First-principles data

Sr4SSe3 (Pmmm) by rMS-RPBEl → enthalpy of formation -2.09 eV/atom